Computed values

| Crystal | Symmetry | Theory | Result |
|---|---|---|---|
| BaAl2Sn2 | Pnma | r²SCAN | DOS at the Fermi level (SOC included) 0.14 per eV per atom |
| Sr2YScSe4 | P2/m | r2SCAN+rVV10 | ωp 3.80 eV; root-mean-square Fermi velocity 5.63 ×10⁵ m/s; ρ0λ product 20.2 ×10⁻¹⁶ Ω m²; ħω_p,min 3.22 eV; largest principal value of ωp 4.12 eV; resistivity–mean free path product along the best axis 17.5 ×10⁻¹⁶ Ω m² |
| Ga2WZr6 | P-62m, No. 189 | r²SCAN | elastic tensor component C11 176 GPa; elastic tensor component C12 76.8 GPa; elastic tensor component C13 101 GPa; elastic tensor component C33 114 GPa; elastic tensor component C44 65.4 GPa |
| H6KRhZn | P312, No. 149 | r²SCAN | ⟨V_Bader⟩(K) 22.2 Å3; ⟨V_Bader⟩(Rh) 18.1 Å3; ⟨V_Bader⟩(Zn) 12.7 Å3; ⟨V_Bader⟩(H) 8.5 Å3 |
| Co4MgZr3 | R-3m, No. 166 | r²SCAN | DOS at the Fermi level 0.38 per eV per atom |
| CdCr2PaO8 | I-4m2 | r2SCAN+U | ab-plane effective electron mass 8.2 m_0; electron effective mass along c 2.7 m_0 |
| Au6Cu5 | Immm, No. 71 | r²SCAN | bulk modulus 141 GPa |
| Na2Ge2S5 | Cmcm | r2SCAN shifted to the HSE06 gap | direct optical absorption onset E_onset at 1 μm⁻¹ 3.88 eV; computed absorption onset energy minus bandgap 0.12 eV; direct optical absorption onset E_onset at 10 μm⁻¹ 4.25 eV; absorption coefficient at 589 nm from direct transitions 0.00 per μm; ideal solar cell efficiency for a 0.5 μm thick absorber with direct absorption only 0.1 % |